DFT results

With r2SCAN, we obtain for Ni2RuSe4 (P-1) an elastic constant (C11) of 194 GPa, an elastic constant (C12) of 70.3 GPa, an elastic constant (C13) of 84.7 GPa, an elastic constant (C22) of 151 GPa, an elastic constant (C23) of 49.7 GPa and an elastic constant (C33) of 199 GPa.
With r2SCAN, we obtain for Cu5Au4Al (P-1) an elastic constant (C45) of 5.5 GPa, an elastic constant (C46) of 6.5 GPa and an elastic constant (C56) of 13.7 GPa.
Calculations on CrV2MoO6 (R3) with r2SCAN+U yield an elastic constant (C11) of 327 GPa, an elastic constant (C12) of 152 GPa, an elastic constant (C13) of 171 GPa, an elastic constant (C33) of 325 GPa, an elastic constant (C44) of 97.5 GPa and an elastic constant (C14) of -16.3 GPa.
Calculations on LaNiCu2Ga (Imm2) with r2SCAN yield an elastic constant (C11) of 130 GPa, an elastic constant (C12) of 70.3 GPa, an elastic constant (C13) of 88.3 GPa, an elastic constant (C22) of 126 GPa, an elastic constant (C23) of 93.0 GPa and an elastic constant (C33) of 133 GPa.
With r2SCAN+U, we obtain for CaMo2O4 (Cmcm) an elastic constant (C44) of 80.0 GPa, an elastic constant (C55) of 52.2 GPa and an elastic constant (C66) of 116 GPa.
With r2SCAN+U, we obtain for Rb2NaMn3F12 (P-1) an elastic constant (C11) of 54.6 GPa, an elastic constant (C12) of 17.8 GPa, an elastic constant (C13) of 21.4 GPa, an elastic constant (C22) of 76.4 GPa, an elastic constant (C23) of 23.7 GPa and an elastic constant (C33) of 65.4 GPa.
With r2SCAN, we obtain for La12AlSi5 (Immm) an elastic constant (C11) of 68.2 GPa, an elastic constant (C12) of 25.6 GPa, an elastic constant (C13) of 31.6 GPa, an elastic constant (C22) of 83.5 GPa, an elastic constant (C23) of 28.7 GPa and an elastic constant (C33) of 63.0 GPa.
Calculations on SnSbBS4 (P21) with r2SCAN+rVV10 yield an elastic constant (C46) of 1.1 GPa.